r²SCAN+rVV10 gives a H dopant on a Se site in monoclinic As<sub>2</sub>Se<sub>3</sub> (on the 4e site with 2 As neighbours at a mean 2.41 Å) a distance from the H atom to its nearest neighbour, As (charge +1) of 1.54 Å, a displacement of the H atom from the lattice site (charge +1) of 0.84 Å, a distance from the H atom to its nearest neighbour, As (charge 0) of 1.55 Å, a displacement of the H atom from the lattice site (charge 0) of 0.92 Å, a distance from the H atom to its nearest neighbour, As (charge -1) of 1.53 Å and a displacement of the H atom from the lattice site (charge -1) of 1.22 Å. r2SCAN predicts that H at an interstitial site in CuAu-I Ga<sub>0.5</sub>Al<sub>0.5</sub>As (an ordered alloy) has a distance from the H atom to its nearest neighbour, As (charge +1) of 1.55 Å and a distance from the H atom to its nearest neighbour, Al (charge -1) of 1.79 Å.